First-principles data

## Si₃N₄ on polar Al₀.₂₅Ga₀.₇₅N surfaces, N atom (bonded to 2 Si at 1.60 to 1.64 Å with an angle of 131°; 1.8 Å from the defect's centre; 3.7 Å into the amorphous Si3N4 from the interface at the N face (000-1) of Al0.25Ga0.75N) at an N vacancy (charge -1; 2.3 Å into the amorphous Si3N4 from the interface at the N face (000-1) of Al0.25Ga0.75N) in a stack
HSE06 results
remark: one small model of the interface; includes a wider rearrangement of the stack; a bond of the stack has broken; a lower structure may be missing
IAO partial charge on N in the ground state: -1.18 e

## SiO₂ on the Si₃N₄ substrate, N atom (bonded to 3 Si at 1.68 to 1.77 Å; bonded to the added Si; 6.5 Å into the amorphous Si3N4 from the other interface) at interstitial Si (charge 0; 6.6 Å into the amorphous Si3N4 from the interface) in a stack
HSE06 results
remark: one small model of the interface; includes a wider rearrangement of the stack; a bond of the stack has broken
IAO partial charge on N in the ground state: -1.12 e